Q: What does PBEsol+SOC give for tetragonal Mn2BaSbAs [#107] (remark: not the ground state)?
A: The density of electronic states g(E) within roughly 0.2 eV on either side of the Fermi level is 0.694 states/eV per atom, the maximum spin magnetic moment on a single atom is 2.135 Bohr magnetons and the maximum on-site orbital magnetic moment (absolute value) is 0.033 Bohr magnetons.

Task: estimate the r2SCAN+rVV10 result for trigonal TaFeCSe2 [#156].
Answer: density of electronic states g(E) within roughly 0.2 eV on either side of the Fermi level 0.377 states/eV per atom

Q: What does PBEsol+D3(BJ) give for Cu3Ti-type SnCu3?
A: The density of electronic states g(E) within roughly 0.2 eV on either side of the Fermi level is 0.267 states/eV per atom.

Q: What does optB88-vdW give for tetragonal AuNb7 [#123] (4 GPa)?
A: The density of electronic states g(E) within roughly 0.2 eV on either side of the Fermi level is 0.908 states/eV per atom.

Q: What does HSE give for tetragonal IrCoLuGe2 [#119]?
A: The density of electronic states g(E) within roughly 0.2 eV on either side of the Fermi level is 0.224 states/eV per atom, the shear modulus (VRH average) is 85.51 GPa, the Hill Young's modulus EH is 217.5 GPa, the elastic stiffness coefficient c11 is 254.7 GPa, the elastic stiffness coefficient c12 is 106.8 GPa and the elastic stiffness coefficient c13 is 107.5 GPa.

Task: estimate the HSE result for orthorhombic SnAg [#63].
Answer: density of electronic states g(E) within roughly 0.2 eV on either side of the Fermi level 0.322 states/eV per atom

Q: What does r²SCAN give for monoclinic Pt5Ge [#12]?
A: The density of electronic states g(E) within roughly 0.2 eV on either side of the Fermi level is 0.789 states/eV per atom.

Task: estimate the rev-vdW-DF2 result for hexagonal Al2B [#194] (remark: doubtful).
Answer: density of electronic states g(E) within roughly 0.2 eV on either side of the Fermi level 0.417 states/eV per atom

Q: What does HSE give for hexagonal IrCaAs [#187]?
A: The density of electronic states g(E) within roughly 0.2 eV on either side of the Fermi level is 0.471 states/eV per atom and the average Fermi velocity is 6.114 10⁵ m/s.

Task: estimate the r2SCAN+rVV10 result for trigonal Ti3S2Se3Te [#156].
Answer: density of electronic states g(E) within roughly 0.2 eV on either side of the Fermi level 0.288 states/eV per atom

Q: What does MS2 give for cubic Zr3MgP [#221]?
A: The density of electronic states g(E) within roughly 0.2 eV on either side of the Fermi level is 0.640 states/eV per atom.

Q: What does r²SCAN give for orthorhombic MoNb [#65]?
A: The density of electronic states g(E) within roughly 0.2 eV on either side of the Fermi level is 0.620 states/eV per atom, the average Fermi velocity is 7.674 10⁵ m/s, the shear modulus (VRH average) is 72.10 GPa, the Hill Young's modulus EH is 195.4 GPa, the relative energy E_rel vs. the CsCl-type polymorph is 48.98 meV/atom and the νH is 0.355.

Q: What does GGA-PBEsol give for tetragonal InPd5Se [#123]?
A: The density of electronic states g(E) within roughly 0.2 eV on either side of the Fermi level is 0.489 states/eV per atom.

Task: estimate the GGA-PBEsol result for tetragonal GaCu4Fe3 [#123] (lattice parameters set to Fe3Co4Ga values).
Answer: density of electronic states g(E) within roughly 0.2 eV on either side of the Fermi level 0.667 states/eV per atom, degree of spin polarisation around EF -44.94 % and maximum spin magnetic moment on a single atom 2.508 Bohr magnetons

Q: What does HSE give for rhombohedral ordered PbGe0.6Si0.4 [#160]?
A: The density of electronic states g(E) within roughly 0.2 eV on either side of the Fermi level is 0.322 states/eV per atom.

Q: What does r2SCAN+rVV10 give for Hf2CrIn [P4/mmm] (+1.6% uniaxial strain along [100])?
A: The density of electronic states g(E) within roughly 0.2 eV on either side of the Fermi level is 0.599 states/eV per atom, the average Fermi velocity is 3.419 10⁵ m/s, the strain energy is 2.236 meV/atom and the σ (uniaxial, tension positive) is 2.272 GPa.

Task: estimate the GGA-PBEsol result for orthorhombic NaBa2O3 [#71].
Answer: density of electronic states g(E) within roughly 0.2 eV on either side of the Fermi level 1.536 states/eV per atom, shear modulus (VRH average) 20.19 GPa, Hill Young's modulus EH 54.76 GPa, νH 0.356, longitudinal wave speed cL in a polycrystal 4.116 km s⁻¹ and transverse acoustic velocity vT in polycrystalline form 1.948 km s⁻¹

Q: What does r²SCAN give for tetragonal PbSn2Si [#122] (uniaxial [110] strain of +1%)?
A: The density of electronic states g(E) within roughly 0.2 eV on either side of the Fermi level is 0.046 states/eV per atom, the strain energy is 0.681 meV/atom and the σ (uniaxial, tension positive) is 0.666 GPa.

Q: What does DFT-LDA give for tetragonal PtCo2Fe [#123]?
A: The density of electronic states g(E) within roughly 0.2 eV on either side of the Fermi level is 1.131 states/eV per atom, the average Fermi velocity is 2.972 10⁵ m/s, the degree of spin polarisation around EF is -42.30 % and the maximum spin magnetic moment on a single atom is 2.700 Bohr magnetons.

Task: estimate the revTPSS result for tetragonal PtIr2Ti3 [#123].
Answer: density of electronic states g(E) within roughly 0.2 eV on either side of the Fermi level 0.988 states/eV per atom

Task: estimate the DFT-LDA result for La2Rh [R-3m] (-1.6% biaxial strain in the (0001) plane) (remark: doubtful: it relaxed to a cell whose proportions differ from the given one's by over 8%).
Answer: density of electronic states g(E) within roughly 0.2 eV on either side of the Fermi level 0.982 states/eV per atom, average Fermi velocity 4.040 10⁵ m/s, strain energy 2.570 meV/atom and average in-plane normal stress (+ tensile, − compressive) -0.871 GPa

Q: What does r²SCAN give for orthorhombic Pd3NbTa [#63] (lattice parameters set to TaNbAu3 values)?
A: The density of electronic states g(E) within roughly 0.2 eV on either side of the Fermi level is 0.697 states/eV per atom.

Q: What does r²SCAN give for tetragonal ordered IrGa0.2Al0.8 [#123]?
A: The density of electronic states g(E) within roughly 0.2 eV on either side of the Fermi level is 0.310 states/eV per atom.

Q: What does HSE03 give for In2Ga2N3As [Pmm2] (+1.2% biaxial strain in the (010) plane)?
A: The density of electronic states g(E) within roughly 0.2 eV on either side of the Fermi level is 0.087 states/eV per atom, the strain energy is 3.277 meV/atom and the average in-plane normal stress (+ tensile, − compressive) is 2.701 GPa.